Ta3W2NiSi3 (Amm2) by r²SCAN with spin-orbit coupling => average spin splitting at the Fermi level (r2SCAN) 86 meV
LiBiF4 (I41/a), temperature: 300 by r2SCAN meta-GGA => r2SCAN-BTE phonon thermal conductivity at room temperature, maximised over all directions 2.33 W/m·K, directionally averaged lattice thermal conductivity κl at room temperature for a monoisotopic composition (Peierls–Boltzmann equation, r2SCAN) 2.10 W/m·K, proportion of heat-carrying phonon scattering due to four-phonon interactions in an r2SCAN BTE calculation at room temperature 13 %, Λ at κ_cum/κL = 0.5 (r2SCAN phonon BTE, 300 K) 21.9 nm
Rb2ScInO4 (P-3m1) by r2SCAN meta-GGA => magnetization M 0.00 μB per atom
LiInHfBr6 (R3), gap: HSE06, wavelength: 589, thickness: 500 by an independent-particle absorption spectrum (r²SCAN, shifted to HSE06's gap) => calculated optical absorption edge minus bandgap 0.14 eV, variation of the optical absorption onset with polarisation 0.00 eV, α at λ = 589 nm 0.00 per μm, theoretical maximum solar cell efficiency for a film 500 nm thick 1.2 %, refractive index at a wavelength of 589 nm 2.10, birefringence Δn at 589 nm 0.128
Zr3Cu3Sb4 (I-43d), compare: mixture by RPBE => RPBE equilibrium volume 20.60 Å³ per atom, formation energy computed using the RPBE functional -0.241 eV atom⁻¹, maximum local magnetic moment (RPBE) 0.00 μB
Mo3CuTe4 (P-1, No. 2) by r²SCAN, from the Fermi surface => average plasma frequency 1.14 eV
HfZr2I2Br4 (Cm) by HSE06 hybrid DFT => calculated Eg (direct) 1.67 eV
Sb2AsS2 (C2/m, No. 12) by r²SCAN+D4 => electron density-of-states effective mass 0.42 mₑ, minimum interband spacing to the next-higher band over near-edge electron states 0.51 eV, minimum directional electron effective mass 0.09 mₑ, largest principal value of the conduction-band effective mass tensor 1.09 mₑ, vertical energy gap from the conduction band edge to the next band up 1.03 eV, m*_DOS,h 0.42 mₑ
Sn2PbI6 (R-3m, No. 166) by rev-vdW-DF2 => volumetric mass density 5.38 g/cc, formation energy with respect to competing phases 1 meV atom⁻¹
HfRhSn (P-62m) by r2SCAN meta-GGA => atomic volume 18.6 Å³ per atom
LiNiSb (R-3m), wavelength: 633, thickness: 10 by DFT (PBEsol) => mean absorption cross section per unit volume of a small sphere in water at wavelengths from 700 to 1350 nm 6.8 μm² per μm³, average interband ε2 from 800 to 2500 nm 26.6
double perovskite InNaCs2F6 by r²SCAN+rVV10 (remark: without LO-TO splitting) => ω_max(Γ) 487 cm-1
TiBe2O4 (Fdd2, No. 43) by r2SCAN meta-GGA => formation energy from the elements -3.02 eV atom⁻¹
BaMgB2O5 (C2) by r²SCAN+rVV10 => magnetization M 0.00 μB per atom
CdInBr3 (Pnma) by r²SCAN+rVV10 => atomic volume 29.4 Å³ per atom
Nb3YO6 (P-62m, No. 189) by r2SCAN meta-GGA => formation energy from the elements -2.99 eV atom⁻¹
WLuN3 (Pna21, No. 33) by r²SCAN+rVV10 => wavenumber of the lowest optical phonon at the Γ point 67 cm-1, top of the phonon spectrum at Γ with the LO–TO correction applied 967 cm-1
SnBaS2 (P21/c, No. 14) by r²SCAN+rVV10 => electron density-of-states effective mass 2.36 mₑ, minimum directional electron effective mass 0.22 mₑ, largest principal value of the conduction-band effective mass tensor 1.70 mₑ, vertical energy gap from the conduction band edge to the next band up 0.25 eV, m*_DOS,h 1.67 mₑ, hole effective mass in the lightest direction 0.62 mₑ
SnThI6 (P-31c, No. 163) by r²SCAN+rVV10 => volumetric mass density 5.32 g/cc, formation energy with respect to competing phases 39 meV atom⁻¹, cohesion energy 3.36 eV atom⁻¹
Cs4PbO3 (P21) by DD-r²SCANH with spin-orbit coupling => calculated Eg 3.85 eV
PbP (P-3m1) by DFT-LDA => volumetric mass density 7.25 g/cc, electronic DOS g(EF) 0.06 per eV per atom
BaGe (Cmcm, No. 63) by r²SCAN+rVV10 => volumetric mass density 5.38 g/cc, formation energy with respect to competing phases -33 meV atom⁻¹, cohesion energy 3.89 eV atom⁻¹, electronic DOS g(EF) 0.24 per eV per atom
beta-InTlS2 by r²SCAN+rVV10, averaged at 300 K => ⟨mh*⟩ 0.44 mₑ
KNa2B3O6 (P-1) by r2SCAN meta-GGA => volumetric mass density 2.41 g/cc, formation energy with respect to competing phases 14 meV atom⁻¹, cohesion energy 5.65 eV atom⁻¹
LiPd2CuH (P4/mmm) by r2SCAN meta-GGA => resistivity ρ at 300 K 7.7 μΩ·cm
NbCsF6 (R-3, No. 148) by r²SCAN+rVV10 => pressure derivative of the average refractive index (dn/dP) 24.68 10⁻³ per GPa, maximum acousto-optic figure of merit M2 for longitudinal waves 17.45 10⁻¹⁵ s³/kg, largest Brillouin scattering figure of merit n⁷p²/ρv 162 10⁻⁹ m² s/kg
CdCa3N (Pm-3m, No. 221) by r2SCAN meta-GGA => formation energy from the elements -0.69 eV atom⁻¹
SbTeI (C2/m, No. 12) by GW (G0W0 from r²SCAN) => calculated Eg 1.39 eV; vs experimental value: SbTeI (phase not stated): optical gap 1.28 eV (in the basal plane, light polarised E perpendicular to c)
NaI (P63/mmc, No. 194) by HSE06 hybrid DFT => calculated Eg (direct) 4.73 eV; vs experimental value: NaI (Fm-3m): band gap 5.8 eV
Ra4Hg (I4/m) by r2SCAN meta-GGA => volumetric mass density 6.31 g/cc, cohesion energy 1.45 eV atom⁻¹, electronic DOS g(EF) 1.333 per eV per atom
InGeSbO6 (P42nm) by HSE06 hybrid DFT => formation energy from the elements -1.54 eV atom⁻¹
HgLiCO3 (P-1, No. 2) by HSE06 hybrid DFT => atomic volume 13.6 Å³ per atom